Computed values

With r2SCAN, we obtain for CuNi$_{2}$Sc$_{5}$ (I4/mcm) (remark: elastically unstable) a ρ of 4.54 g/cm3.
Experiment gives BaSe3 (BaS3 type, P-421m) a density of 5.52 g/cm³ (X-ray powder diffraction). With r2SCAN+rVV10, we obtain for BaSe3 (C2/m) a ρ of 5.38 g/cm3.